r2SCAN meta-GGA gives tetragonal BaScGa2 [P4/mmm] a states at the Fermi level per eV per atom of its element (Ba 5d) of 0.64, a states at the Fermi level per eV per atom of its element (Sc 3d) of 0.90, a states at the Fermi level per eV per atom of its element (Ga 4s) of 0.065 and a states at the Fermi level per eV per atom of its element (Ga 4p) of 0.46.
r2SCAN meta-GGA gives cubic HfTiNb2 [F-43m] a states at the Fermi level per eV per atom of its element (Hf 5d) of 0.90, a states at the Fermi level per eV per atom of its element (Ti 3d) of 1.05 and a states at the Fermi level per eV per atom of its element (Nb 4d) of 1.03.
r2SCAN meta-GGA gives ThMn12-type YCo12 a states at the Fermi level per eV per atom of its element (Y 4d) of 0.39 and a states at the Fermi level per eV per atom of its element (Co 3d) of 0.72.
r2SCAN meta-GGA predicts that K3Nb8O21 [P63/mcm] has a states at the Fermi level per eV per atom of its element (Nb 4d) of 0.62 and a states at the Fermi level per eV per atom of its element (O 2p) of 0.026.
r2SCAN meta-GGA gives tetragonal Pd3Al2 [I4/mmm] a states at the Fermi level per eV per atom of its element (Pd 4d) of 0.20 and a states at the Fermi level per eV per atom of its element (Al 3p) of 0.29.
r2SCAN meta-GGA predicts that orthorhombic TiPd6Au5 [Cmmm] has a states at the Fermi level per eV per atom of its element (Ti 3d) of 0.83, a states at the Fermi level per eV per atom of its element (Pd 4d) of 0.27 and a states at the Fermi level per eV per atom of its element (Au 5d) of 0.12.
r2SCAN+rVV10 gives monoclinic La3YSb3 [C2] a states at the Fermi level per eV per atom of its element (La 5d) of 1.56, a states at the Fermi level per eV per atom of its element (La 4f) of 0.16, a states at the Fermi level per eV per atom of its element (Y 4d) of 1.46, a states at the Fermi level per eV per atom of its element (Sb 5s) of 0.010 and a states at the Fermi level per eV per atom of its element (Sb 5p) of 0.17.
r2SCAN meta-GGA gives La2Ni3CuP4 [P-4m2] a states at the Fermi level per eV per atom of its element (La 5d) of 0.20, a states at the Fermi level per eV per atom of its element (La 4f) of 0.074, a states at the Fermi level per eV per atom of its element (Ni 3d) of 0.43, a states at the Fermi level per eV per atom of its element (Cu 3d) of 0.11 and a states at the Fermi level per eV per atom of its element (P 3p) of 0.23.
r2SCAN meta-GGA gives monoclinic PtO(PO4) [C2/c] a states at the Fermi level per eV per atom of its element (Pt 5d) of 0.48, a states at the Fermi level per eV per atom of its element (P 3p) of 0.005 and a states at the Fermi level per eV per atom of its element (O 2p) of 0.20.
r2SCAN+rVV10 gives orthorhombic P [Pmna] a states at the Fermi level per eV per atom of its element (P 3p) of 0.007.
r2SCAN meta-GGA predicts that Mg2NiPt [I4/mmm] has a states at the Fermi level per eV per atom of its element (Ni 3d) of 0.29 and a states at the Fermi level per eV per atom of its element (Pt 5d) of 0.092.
r2SCAN meta-GGA gives Sc4Nb2Ge3C3 [C2/c] a states at the Fermi level per eV per atom of its element (Sc 3d) of 0.45, a states at the Fermi level per eV per atom of its element (Nb 4d) of 0.78, a states at the Fermi level per eV per atom of its element (Ge 4s) of 0.012, a states at the Fermi level per eV per atom of its element (Ge 4p) of 0.19 and a states at the Fermi level per eV per atom of its element (C 2p) of 0.10.